Computed values

HSE06 gives In4CoPd (space group P4/mmm, tetragonal) an average volume per atom of 21 Å³/atom. HSE06 gives I substituting for Se in TiSe (space group P-6m2) (1 in 18) a density of electronic states g(E) within roughly 0.4 eV on either side of the Fermi level of 0.236 states/eV per atom. PBEsol predicts that V(O)[0] (site 1 of 3) in CrYO4F (space group C2/m, monoclinic) (supercell size: 28 atoms) has a total magnetization of the cell of 2 μB and a maximum spin magnetic moment on a single atom of 1.284 μB. HSEsol predicts that the (110) surface of Ag4CuAl3 (space group P2/m) (12.3 Å film) has a density of electronic states g(E) within roughly 0.2 eV on either side of the Fermi level of 0.246 states/eV per atom. r²SCAN predicts that Sb substituting for S (3-fold site) in Cs2PbZn2S4 (space group C2/m) (1 in 12) has a lattice parameter along the a axis of 16.08 Å, a b of 4.127 Å, a length of lattice vector c of 8.232 Å, an average distance from the dopant site to its 3 nearest neighbors of 2.703 Å and a ΔV_atom/V_atom of 2.303 %. HSE06 predicts that S(Te) in HgCu2SiSe2Te2 (space group C2, monoclinic) (sublattice concentration 1/8) has a calculated width of the largest electronic gap close to EF of 0.872 eV and a calculated electronic gap between occupied and empty levels of 0.872 eV. HISS gives PdSc3Ge3 (space group C2/m, monoclinic) a density of electronic states g(E) within roughly 0.4 eV on either side of the Fermi level of 0.305 states/eV per atom. HSE06 gives the (100) surface of TiRh2Si (space group I4/mmm) (3.9 Å film) (remark: doubtful) an electron work function of 4.0 eV. v2-sregTM predicts that Y(Pd)[0] (site 3 of 4) in Pd9Ti2Y (space group P4/mmm, tetragonal) (supercell size: 24 atoms) has a density of electronic states g(E) within roughly 0.4 eV on either side of the Fermi level of 0.468 states/eV per atom. r²SCAN gives a (111) film of V (about 8 Å thick) an electron work function of 3.7 eV. r²SCAN predicts that In(Ir) in L12 Ir3Ta (space group Pm-3m, cubic) (sublattice concentration 1/24) has a ΔE_sub of 1.9 eV. SevenNet-l3i5 (machine-learned potential) gives Cs2ZnCl3F2 (space group Amm2) a θD^el of 142.3 K.